{"formula": "rearranged form of fluorinated α-Al2O3(1-102), with terminal F and bridging F, after adsorbing 6.6 HF per nm²", "case": "1.22 nm² surface cell", "xc": "r2SCAN+rVV10", "remark": "a rebuilt layer, which a real surface needn't reach", "initial-state mean Bader charge of the surface fluorine atoms that go on to bond 1 added H [e]": -0.89, "mean Bader charge of surface F bonded to 1 added H, after modification [e]": -0.83, "mean d(F–Al) of intact back bonds, pre-modification, surface F receiving 1 added H [angstrom]": 1.871, "dbb(F–Al), mean over intact back bonds, after modification, surface F bonded to 1 added H [angstrom]": 1.761}
{"formula": "S/CoSi2(111) (Si-Co-Si trilayer termination) at 8.2 S nm⁻², from the clean surface", "case": "1.10 nm² surface cell", "xc": "r2SCAN+rVV10", "remark": "a rebuilt layer, which a real surface needn't reach", "initial-state mean Bader charge of the surface cobalt atoms that go on to bond 1 added S [e]": -1.02, "mean Bader charge of surface Co bonded to 1 added S, after modification [e]": -0.65, "mean d(Co–Si) of intact back bonds, pre-modification, surface Co receiving 1 added S [angstrom]": 2.291, "dbb(Co–Si), mean over intact back bonds, after modification, surface Co bonded to 1 added S [angstrom]": 2.314}